Computed values

We ran rev-vdW-DF2//r²SCAN+rVV10 on the etch step (*O)3SiF + HBr(g) → (*O)2SiBrF + *OH (HBr breaking the Si-O back bond) on OH-terminated SiO2(101) (α-cristobalite, single silanols, 4.9 OH nm⁻²) (in-plane cell area of 1.63 nm²) (remark: r2SCAN+rVV10 missed its lab check on barriers) and found that its activation energy from the adsorbed state is 1.29 eV, its ETS (relative to separated reactants) is 1.00 eV and its activation energy of the reverse reaction is 0.14 eV. We ran HSE06-D3(BJ)//r²SCAN+rVV10 with a CCSD(T) cluster correction on the reaction H2S(g) → SH* + H* (dissociative adsorption) at two bonded surface atoms (bare Si and bare Si) on otherwise H-saturated Si(110) (surface supercell of 1.25 nm²) (remark: r2SCAN+rVV10 missed its lab check on barriers) and found that its activation energy from the adsorbed state is 0.29 eV, its TS energy vs. separated reactants is -0.52 eV and its reverse reaction barrier is 2.26 eV.